Formula, Space group, Functional, Remark, Formation energy per atom [eV per atom], experiment
Mo3NbSe8, "Pmm2, No. 25", LDA, -, -0.77, -
Ga4AlAs3Sb2, "Cm, No. 8", SevenNet-l3i5 (machine-learned potential), -, -0.27, -
Hg2AsCl, "R3m, No. 160", MACE-MPA-0 (machine-learned potential), -, -0.20, -
NiAgPt2, "P4/mmm, No. 123", GGA-PBE, -, 0.06, -
CsLiO, P63/mmc, MACE-MPA-0 (machine-learned potential), -, -1.26, -
Sb2SSeTe, "R3m, No. 160", r2SCAN+D4, -, -0.19, -
CaCdPd5Zn5, "P3m1, No. 156", MACE-MPA-0 (machine-learned potential), -, -0.36, -
Ta4Ge3C, "Pm, No. 6", r²SCAN, doubtful: it includes the strain energy of another functional's geometry, 0.19, -
HfSiO4, "Cmmm, No. 65", r2SCAN+rVV10, doubtful: it includes the strain energy of another functional's geometry, -3.29, "HfSiO4 (hafnon (zircon structure), I41/amd): formation enthalpy -2050.6 kJ/mol (298 K, drop solution calorimetry)"
SrSnS3, "P63/mmc, No. 194", GGA-PBEsol, -, -0.94, -
NaRu3Si2, P6/mmm, r²SCAN, doubtful: it includes the strain energy of another functional's geometry, -0.08, -
ZrNb4CrN6, P3m1, GGA-PBEsol, -, -1.22, -
InGaSeTe, "Fmmm, No. 69", GGA-PBEsol, doubtful: it includes the strain energy of another functional's geometry, -0.34, -
ZrTiSe4, "P-4m2, No. 115", GGA-PBEsol, -, -0.93, -
Mg3Ni3As4, P-43m, GGA-PBEsol, -, -0.29, -
RuCoNi2Al4, "R-3m, No. 166", r²SCAN, doubtful: it includes the strain energy of another functional's geometry, -0.69, -
In4Sb3Bi, P-4m2, GGA-PBE, -, -0.08, -
BiGaO3, R3c, GGA-PBE, doubtful: it includes the strain energy of another functional's geometry, -1.43, -
Cu2HgHfS4, "I-42m, No. 121", SevenNet-l3i5 (machine-learned potential), -, -0.61, -
BiNbTe4, "Imma, No. 74", GGA-PBEsol, -, -0.20, -
Al5P2As3, "R3m, No. 160", LDA, -, -0.52, -
Ge2Al2O5, P-3m1, GGA-PBE, doubtful: it includes the strain energy of another functional's geometry, -1.74, -
Ca2Ag2CTe, "P-6m2, No. 187", PET-OMat-S (machine-learned potential), -, 0.08, -
Pb4Te3Se, P-43m, PET-OMat-S+D3(BJ) (machine-learned potential), -, -0.16, -
Ti2CrN3, "P-3m1, No. 164", LDA, doubtful: it includes the strain energy of another functional's geometry, -1.78, -
Zr3SiO8, "Pmm2, No. 25", LDA, -, -3.48, -
Al3AsSb2, "Imm2, No. 44", GGA-PBE, -, -0.26, -
Sc2PbZrO6, "Pmn21, No. 31", RPBE, doubtful: it includes the strain energy of another functional's geometry, -2.76, -
CdSnSeTe, "P3m1, No. 156", PET-OMAD-S (machine-learned potential), -, -0.29, -
Mn2FePtCu4, "Pmm2, No. 25", MACE-MPA-0 (machine-learned potential), -, -0.01, -
LiBiSe2, P4mm, PET-OMAD-S+D3(BJ) (machine-learned potential), -, -0.66, -
Si5GeN8, "Pm, No. 6", GGA-PBEsol, -, -1.08, -